{"formula": "rhombohedral Ti2Fe3As2 (titanium iron arsenide)", "sg": "#160", "xc": "MS2", "remark": "doubtful: it includes the strain energy of another functional's geometry", "formation energy from the elements [eV per atom]": -0.54}